DFT results

a collision-limit estimate on PBE0-D3(BJ) predicts that the gas-phase reaction GeBr2 → GeBr + Br (remark: not checked against measurements) has a log10 of an upper bound on the high-pressure rate constant in s⁻¹ (200 °C) of -21.2, a log10 of an upper bound on the high-pressure rate constant in s⁻¹ (300 °C) of -14.7 and a log10 of an upper bound on the high-pressure rate constant in s⁻¹ (400 °C) of -10.2.

a collision-limit estimate on CCSD(T)//PBE0-D3(BJ) predicts that the gas-phase reaction ScCp2(OtBu) → ScCp2 + OtBu (remark: not checked against measurements) has a log10 of an upper bound on the high-pressure rate constant in s⁻¹ (200 °C) of -31.8, a log10 of an upper bound on the high-pressure rate constant in s⁻¹ (300 °C) of -22.8 and a log10 of an upper bound on the high-pressure rate constant in s⁻¹ (400 °C) of -16.5.

a collision-limit estimate on r2SCAN-D4//PBE0-D3(BJ) predicts that the gas-phase reaction Mn(OAc)2 → Mn(OAc) + OAc (remark: not checked against measurements; the functionals disagree widely) has a log10 of an upper bound on the high-pressure rate constant in s⁻¹ (200 °C) of -27.6, a log10 of an upper bound on the high-pressure rate constant in s⁻¹ (300 °C) of -19.3 and a log10 of an upper bound on the high-pressure rate constant in s⁻¹ (400 °C) of -13.4.

a collision-limit estimate on ωB97M(2)//PBE0-D3(BJ) gives the gas-phase reaction Si(OMe)3(OtBu) → Si(OMe)3 + OtBu (remark: not checked against measurements) a log10 of an upper bound on the high-pressure rate constant in s⁻¹ (200 °C) of -38.1, a log10 of an upper bound on the high-pressure rate constant in s⁻¹ (300 °C) of -27.9 and a log10 of an upper bound on the high-pressure rate constant in s⁻¹ (400 °C) of -20.7.

a collision-limit estimate on r2SCAN-D4//PBE0-D3(BJ) gives the gas-phase reaction [ZrH4]2 → 2 ZrH4 (remark: not checked against measurements) a log10 of an upper bound on the high-pressure rate constant in s⁻¹ (200 °C) of -4.5, a log10 of an upper bound on the high-pressure rate constant in s⁻¹ (300 °C) of -0.9 and a log10 of an upper bound on the high-pressure rate constant in s⁻¹ (400 °C) of 1.6.

a collision-limit estimate on r2SCAN-D4//PBE0-D3(BJ) predicts that the gas-phase reaction Al(CF3)Cl2 → AlCl2 + CF3 (remark: not checked against measurements) has a log10 of an upper bound on the high-pressure rate constant in s⁻¹ (200 °C) of -13.5, a log10 of an upper bound on the high-pressure rate constant in s⁻¹ (300 °C) of -7.9 and a log10 of an upper bound on the high-pressure rate constant in s⁻¹ (400 °C) of -4.0.

a collision-limit estimate on ωB97M-V//PBE0-D3(BJ) gives the gas-phase reaction ReCp(C2Me2)(CO)2 → ReCp(CO)2 + butyne (C2Me2: 2-butyne, butyne: 2-butyne) (remark: not checked against measurements) a log10 of an upper bound on the high-pressure rate constant in s⁻¹ (200 °C) of -3.7, a log10 of an upper bound on the high-pressure rate constant in s⁻¹ (300 °C) of 0.2 and a log10 of an upper bound on the high-pressure rate constant in s⁻¹ (400 °C) of 3.0.

a collision-limit estimate on CCSD(T)//PBE0-D3(BJ) predicts that the gas-phase reaction ZrF3Cl → ZrF3 + Cl (remark: not checked against measurements) has a log10 of an upper bound on the high-pressure rate constant in s⁻¹ (200 °C) of -37.3, a log10 of an upper bound on the high-pressure rate constant in s⁻¹ (300 °C) of -28.0 and a log10 of an upper bound on the high-pressure rate constant in s⁻¹ (400 °C) of -21.4.

a collision-limit estimate on CCSD(T)//PBE0-D3(BJ) gives the gas-phase reaction BeF2 → BeF + F (remark: not checked against measurements) a log10 of an upper bound on the high-pressure rate constant in s⁻¹ (200 °C) of -60.1, a log10 of an upper bound on the high-pressure rate constant in s⁻¹ (300 °C) of -46.6 and a log10 of an upper bound on the high-pressure rate constant in s⁻¹ (400 °C) of -37.2.

a collision-limit estimate on r2SCAN-D4//PBE0-D3(BJ) predicts that the gas-phase reaction TiI → Ti + I (remark: not checked against measurements; a ground state's spin is unsure) has a log10 of an upper bound on the high-pressure rate constant in s⁻¹ (200 °C) of -24.1, a log10 of an upper bound on the high-pressure rate constant in s⁻¹ (300 °C) of -17.4 and a log10 of an upper bound on the high-pressure rate constant in s⁻¹ (400 °C) of -12.7.

a collision-limit estimate on CCSD(T)//PBE0-D3(BJ) gives the gas-phase reaction TiF(NMe2)3 → TiF(NMe2)2 + NMe2 (remark: not checked against measurements) a log10 of an upper bound on the high-pressure rate constant in s⁻¹ (200 °C) of -17.5, a log10 of an upper bound on the high-pressure rate constant in s⁻¹ (300 °C) of -10.9 and a log10 of an upper bound on the high-pressure rate constant in s⁻¹ (400 °C) of -6.3.

a collision-limit estimate on ωB97M-V//PBE0-D3(BJ) gives the gas-phase reaction Sn(NEtMe)4 → Sn(NEtMe)3 + NEtMe (remark: not checked against measurements) a log10 of an upper bound on the high-pressure rate constant in s⁻¹ (200 °C) of -6.3, a log10 of an upper bound on the high-pressure rate constant in s⁻¹ (300 °C) of -1.6 and a log10 of an upper bound on the high-pressure rate constant in s⁻¹ (400 °C) of 1.7.

a collision-limit estimate on r2SCAN-D4//PBE0-D3(BJ) gives the gas-phase reaction ZnMe(OPh) → ZnMe + OPh (remark: not checked against measurements) a log10 of an upper bound on the high-pressure rate constant in s⁻¹ (200 °C) of -14.6, a log10 of an upper bound on the high-pressure rate constant in s⁻¹ (300 °C) of -8.8 and a log10 of an upper bound on the high-pressure rate constant in s⁻¹ (400 °C) of -4.8.

a collision-limit estimate on r2SCAN-D4//PBE0-D3(BJ) predicts that the gas-phase reaction Ti(OiPr)4 → Ti(OiPr)3 + OiPr (remark: not checked against measurements) has a log10 of an upper bound on the high-pressure rate constant in s⁻¹ (200 °C) of -23.0, a log10 of an upper bound on the high-pressure rate constant in s⁻¹ (300 °C) of -15.0 and a log10 of an upper bound on the high-pressure rate constant in s⁻¹ (400 °C) of -9.5.

a collision-limit estimate on ωB97M(2)//PBE0-D3(BJ) predicts that the gas-phase reaction SnH3(vinyl) → SnH3 + vinyl (remark: not checked against measurements) has a log10 of an upper bound on the high-pressure rate constant in s⁻¹ (200 °C) of -17.2, a log10 of an upper bound on the high-pressure rate constant in s⁻¹ (300 °C) of -11.0 and a log10 of an upper bound on the high-pressure rate constant in s⁻¹ (400 °C) of -6.7.

a collision-limit estimate on ωB97M-V//PBE0-D3(BJ) predicts that the gas-phase reaction SnH3Cl → SnH2Cl + H (remark: not checked against measurements) has a log10 of an upper bound on the high-pressure rate constant in s⁻¹ (200 °C) of -17.1, a log10 of an upper bound on the high-pressure rate constant in s⁻¹ (300 °C) of -11.1 and a log10 of an upper bound on the high-pressure rate constant in s⁻¹ (400 °C) of -6.9.